compound	case	theory	remark	result
MgO	substitutional fluorine impurity at the oxygen site adjacent to a substitutional scandium impurity at the magnesium site (FO–ScMg), charge 0, spin 1, about Cs symmetry, nucleus: O with 6 Mg at 2.10 to 2.14 Å, 3.59 Å from the atom with the most spin, mean of 2 alike	r2SCAN on HSE06 geometries	the ground state is unsure	¹⁷O CQ 0.30 MHz; atomic spin population (Voronoi partitioning) 0.022 electrons
hafnon (HfSiO₄)	substitutional iron impurity at the hafnium site (FeHf), charge 0, spin 3, about C1 symmetry, nucleus: O with 1 Si at 1.63 Å, 1 Fe at 1.99 Å and 1 Hf at 2.23 Å, 1.99 Å from the atom with the most spin, mean of 2 alike	HSE06	the ground state is unsure; the sign means little, as η is near 1	¹⁷O CQ 3.32 MHz; η_EFG 0.92